formula & space group & case & method & electron mobility (directional average, 300 K) [cm2/V·s] & mean mobility of electrons parallel to the strained plane at T = 300 K [cm2/V·s] & electron mobility perpendicular to the strained plane at 300 K [cm2/V·s] & 300 K hole mobility μp, avg. over crystal directions [cm2/V·s] & 300 K average hole mobility in the plane of the applied strain [cm2/V·s] & μp normal to the strained plane at 300 K [cm2/V·s] & observed \\
\hline
zinc-blende SiGe & F-43m & -1% biaxial strain in the (110) plane & PBEsol on HSE06 bands with spin–orbit coupling & 1041 & 660.0 & 1803 & 2833 & 3719 & 1060 & - \\
SnS & Cmc21 & -1.5% biaxial strain in the (001) plane & PBEsol on HSE06 bands with spin–orbit coupling & 207.8 & 229.1 & 165.4 & 143.8 & 100.5 & 230.4 & SnS (Pnma): electron mobility 8.3 cm²/(V s) (polycrystal, n-type, grain-boundary scattering present); unstrained SnS (orthorhombic, distorted NaCl, Pnma): hole mobility 90 cm²/(V s) (300 K) \\